formula, symmetry, system, method, remark, specific surface energy [J/m²]
Pd₂B, Pnnm, "(110) slab, 10.4 Å thick layer", r2SCAN+SOC, doubtful: it includes the strain energy of another functional's geometry, 1.45
Mg₆Si₂N, Fm3̄m, "(111) slab, 19.5 Å thick layer", r2SCAN+rVV10, doubtful: it includes the strain energy of another functional's geometry, 0.90